Within r²SCAN, monoclinic titanium niobium nitride (Ti4NbN5) in C2/m is found to have a small-sphere absorption in water over the 400–700 nm range of 47 μm²/μm³ and a small-sphere absorption in water over the 700–1350 nm range of 1.4 μm²/μm³. Within r²SCAN+rVV10, Tl3Pb2UTe6 in C2/m is found to have a me* along b of 2.0 m_0, an a-axis electron effective mass of 3.4 m_0 and an out-of-plane (⊥ ab) electron effective mass m* of 31 m_0. Within r²SCAN+rVV10, tetragonal SnCd2SiAs4 in I-42m is found to have a small-sphere absorption in water over the 400–700 nm range of 5.4 μm²/μm³ and a small-sphere absorption in water over the 700–1350 nm range of 2.6 μm²/μm³. Within r²SCAN+rVV10, tetragonal Ba-Ni-Bi compound Ba2NiBi5 in I4mm is found to have a plasma energy ħω_p of 3.69 eV, a √⟨v_F²⟩ of 6.03 ×10⁵ m/s, a ρ0λ product of 23.8 ×10⁻¹⁶ Ω m², a minimum plasma energy ħω_p of 2.88 eV, a largest principal value of ωp of 4.03 eV and a product of bulk resistivity and mean free path (ρ0λ) along the optimal axis of 20.4 ×10⁻¹⁶ Ω m². MgCdZn2Se4 in I-42m was studied in r²SCAN+rVV10, where its slope of Eg versus pressure equals 61.6 meV/GPa, its calculated volume deformation potential of the band gap aV equals -3.65 eV, its calculated volume deformation potential of the minimum direct band gap equals -3.65 eV and its modulus of hydrostatic compression equals 59.3 GPa. monoclinic Ag-Ga-Al compound Ag8GaAl2 in C2/m was studied in r²SCAN, where its mean atomic volume equals 16.7 Å^3/atom. AlAsO4 in P21 was studied in HSE, where its calculated direct gap Eg^dir equals 6.30 eV and its calculated band gap including spin-orbit coupling equals 6.28 eV. AsP in P21/m was studied in r²SCAN+rVV10, where its reflectance (λ = 450 nm) equals 36 %, its reflectance (λ = 550 nm) equals 34 %, its reflectance (λ = 633 nm) equals 34 % and its reflectance (λ = 650 nm) equals 34 %. trigonal rubidium gold selenide (RbAu3Se2) in P-3m1 was studied in HSE, where its calculated direct gap Eg^dir equals 2.55 eV, its calculated band gap including spin-orbit coupling equals 1.72 eV and its calculated smallest same-k valence-to-conduction gap with SOC equals 2.28 eV. Within r²SCAN, trigonal Mg-Ag-Ga compound Mg2Ag12Ga7 in P-3 is found to have a number of electrons in occupied 4d states per Ag atom of 9.8, a normalized first moment of the occupied Ag 4d projected density of states about EF of -5.35 eV, a number of electrons in occupied 4s states per Ga atom of 1.4, a normalized first moment of the occupied Ga 4s projected density of states about EF of -6.51 eV, a number of electrons in occupied 4p states per Ga atom of 2.6 and a normalized first moment of the occupied Ga 4p projected density of states about EF of -3.44 eV. Within r²SCAN, monoclinic BaAgS2O8 in C2/m is found to have a mean Ag spin magnetic moment including the spin polarization it induces of 1 μB. rhombohedral Sc8As3NS3 in R-3m was studied in r²SCAN, where its N quadrupolar coupling magnitude equals 0.142 MHz, its position of the highest-frequency peak in the nitrogen NQR spectrum equals 0.106 MHz, its sulfur electric field gradient (Vzz) equals -1.38 ×10²¹ V/m², its asymmetry parameter of the electric field gradient at S equals 0.72, its S quadrupolar coupling magnitude equals 2.32 MHz and its position of the highest-frequency peak in the sulfur NQR spectrum equals 1.26 MHz. TlAgUTe3 in Cmcm was studied in r²SCAN+rVV10, where its average QTAIM charge of Tl equals 0.53 e, its average QTAIM charge of Ag equals -0.01 e, its average QTAIM charge of U equals 1.73 e and its average QTAIM charge of Te equals -0.75 e. orthorhombic Mg-Au-Al compound Mg3Au2Al in Immm was studied in r²SCAN, where its B0 equals 74 GPa. monoclinic Ag2CsBrCl2 in P21/m was studied in r²SCAN+rVV10, where its E_f equals -1.13 eV per atom. triclinic sodium iron oxide (Na7Fe3O8) in P-1 was studied in r²SCAN+U, where its C45 equals -1.4 GPa, its C46 equals -0.1 GPa and its C56 equals 0.8 GPa.